According to HSE06, orthorhombic Ti2CO6 (space group C222) has a calculated smallest direct gap of 4.716 eV.
At the PBEsol level, rhombohedral lutetium scandium oxide (space group R3m) (+3% uniaxial strain along [0001], other dimensions held) shows a strain energy Es of 7.336 meV atom⁻¹ and a uniaxial stress (tension positive) of 6.359 GPa.